Simulation summary

| formula | symmetry | case | method | result | lab value |
|---|---|---|---|---|---|
| Na2PbHgCl6 | R3, no. 146 | +1.5% uniaxial deformation along [1-100] | DFT-r2SCAN | lowest optical phonon at the zone centre (negative if imaginary) 51.19 cm⁻¹; mean electronic relative permittivity 3.508; long-wavelength refractive index (mean over directions) 1.873 | - |
| Ga2Al2P3Sb | R3m, no. 160 | - | evGW@r²SCAN | calculated band gap 1.33 eV | - |
| YZrIn | P63/mmc, no. 194 | - | DFT-PBEsol | density of states within about 0.2 eV of the Fermi level 1.418 states/eV per atom; shear modulus (Hill average) 35.34 GPa; Young's modulus (Hill average) 92.32 GPa; elastic constant C11 124.6 GPa; elastic constant C12 76.26 GPa; elastic constant C13 36.84 GPa | - |
| B3 BeSe | - | - | evGW0@r²SCAN | calculated smallest direct gap 6.118 eV | smallest direct gap 5.5 eV (zincblende, direct gap at zone centre) |